Crystal  Case  Theory  Remark  top of the ALD temperature window over a 50 to 400 °C sweep [°C]
thermal ALD of Ru on Ru(0001) from Ru(C6H6)(tmm), then O2, then CH3OH  doses: 10 Pa for 2 s then 100 Pa for 10 s then 100 Pa for 10 s, with 5 s purges, tmm: trimethylenemethane  a mean-field microkinetic model on optB88-vdW//rev-vdW-DF2 (worse than guessing on published processes)  this model missed its lab check; the model has no sink for the precursor's carbon, so any that stays limits growth; no sign that the precursor is stable  400